DFT results

amorphous SiO2, reaction Si-O + HF → Si-F + H-O of one molecule with one Si-O bond, at one 1.63 Å bond picked as typical, with the attacked Si bonded to 4 O, and the leaving O to 2 Si at an angle of 126° to the bond
functional: r²SCAN+rVV10
remark: this method missed its lab check on reaction energies; a learned potential made the glass
reaction energy relative to the gas-phase molecule and the pristine glass (negative = exothermic): 0.20 eV

dissociation of adsorbed AlBrCl3 into AlCl3* and Br* on Al-terminated Al3Ta(110)
functional: r²SCAN+rVV10//rev-vdW-DF2
remark: this method puts whole depositions too far uphill
ΔrE for separately adsorbed species: -0.27 eV